First-principles data

At the a learned potential, on a structure that the potential relaxed and DFT didn't level, Sc2P3 (space group P21/c) shows a volume by a learned potential, on a structure that it relaxed and DFT didn't of 17.84 Å³ per atom, a formation energy by a learned potential, on a structure that it relaxed and DFT didn't of -1.072 eV per atom and an energy above rivals by a learned potential, on a structure that it relaxed and DFT didn't of 236 meV per atom.